Calculated properties

We ran r2SCAN on Ruddlesden-Popper Sr2TiO4 (I4/mmm) (+1% uniaxial strain along [100]) and found that its energy relative to the unstrained cell is 0.863 meV/atom and its uniaxial stress, positive in tension is 2.187 GPa. When monoclinic titanium iridium silicide (Ti3IrSi4) (Pm) (under uniaxial strain of -2.25% in the [100] direction, other dimensions fixed) is calculated with r2SCAN+D3(BJ)-ATM, the theoretical band gap is 0.0 eV.